DFT results

1. CoNiCu(11-20) slab (P3m1, No. 156), 4.9 Å thick film: GGA-PBEsol average nearest-neighbor distance 2.364 Å, separation of the film's two opposite outermost atomic planes 3.663 Å, smallest interatomic separation 2.328 Å